vacuum-separated HfO₂ (110) slab containing 4 cation planes and constructed from the tetragonal structure (space group P42/nmc), indexed on a 3.6 × 3.6 × 5.2 Å cell, with 2 H2O taken up on each face per 26 Å² cell by HSE06 on r2SCAN+rVV10 geometries (remark: the same calculation in r2SCAN+rVV10 missed its lab check) => surface energy (mean of both faces, relative to the crystal and free H2O at 0 K) -0.1 J/m²
vacuum-separated Hf₀.₅Zr₀.₅O₂ (110) slab containing 4 cation planes and constructed from the nonpolar orthorhombic structure (space group Pbcn), indexed on a 5.0 × 5.7 × 5.2 Å cell, Hf and Zr in alternate planes, bare by HSE06 on r2SCAN+rVV10 geometries (remark: not checked against measurements) => surface energy (mean of both faces) 1.4 J/m², energy relative to the bulk monoclinic (P21/c) phase 518.7 meV per cation, energy of the crystal that it was cut from relative to the bulk monoclinic (P21/c) phase 84.5 meV per cation, magnitude of the difference between its faces' vacuum levels 0.00 eV
a free-standing (112) film of 8 cation layers cut from tetragonal (P42/nmc) ZrO2, indexed on a 3.6 × 3.6 × 5.2 Å cell, with 1 × (3 O replaced by 2 N) on each face per 37 Å² cell by r2SCAN+rVV10 (remark: not checked against measurements; it may have no barrier to the lower form; only metastable) => surface energy (mean of both faces, relative to the crystal and free NH3 and H2O at 0 K) 3.8 J/m², energy relative to the bulk monoclinic (P21/c) phase and free NH3 and H2O at 0 K 1168.8 meV per cation, energy change from the bare film (per 3 O replaced by 2 N, taking up NH3 and giving off H2O, negative if favorable) 4.382 eV, energy above the lowest structure found for this film 13 meV per cation, magnitude of the difference between its faces' vacuum levels 0.19 eV, change in ionisation energy from the bare film (from the bulk band edge, mean of both faces) -0.23 eV